With PBEsol, we obtain for Si: the Si(001) surface with 1 Sb, 1 Si and 3 H added, structure 99758d a relative energy (starting structure = 0) of -1.66 eV.

Calculations on tetragonal lead titanate [P4mm] with r2SCAN yield a hydrogenic acceptor binding energy of 8.42 meV, an effective Bohr radius of a hydrogenic acceptor of 24.0 Å, a hydrogenic donor ionization energy E_D of 30.64 meV, an effective donor Bohr radius a_D of 6.4 Å and a static dielectric constant for point-charge screening of 36.6.

With r2SCANh, we obtain for KPbBiF₆ [P-6] an average volume per atom of 14.9 Å^3/atom.

With r2SCAN, we obtain for NV⁻ in diamond with cap Ge and side Ge at (+2, +2, +2)% strain a zero-phonon line energy of 1.726 eV, a Huang-Rhys factor S of 2.32 and a Stark dipole moment along z of 2.38 D.